{"formula": "Mn₃Ni₂O₈", "sg": "Pmn2₁, orthorhombic", "xc": "derived from displacements and Berry phases for the dielectric response (r²SCAN+U)", "lowest IR-active phonon frequency [cm⁻¹]": 64}
{"formula": "CrFe₃O₁₆V₄", "sg": "P2/m, monoclinic", "xc": "derived from displacements and Berry phases for the dielectric response (r²SCAN+U)", "lowest IR-active phonon frequency [cm⁻¹]": 156}
{"formula": "MoO₃Y", "sg": "Pnma, orthorhombic", "xc": "derived from displacements and Berry phases for the dielectric response (r²SCAN)", "lowest IR-active phonon frequency [cm⁻¹]": 120}
{"formula": "O₇Ti₂V₂", "sg": "P1̄, triclinic", "xc": "derived from displacements and Berry phases for the dielectric response (r²SCAN)", "lowest IR-active phonon frequency [cm⁻¹]": 151}